First-principles data

With r2SCAN meta-GGA, we obtain for uranium osmium boride (UOs2B2) (I4/mmm) a net magnetic moment μ of 0.41 Bohr magnetons per atom.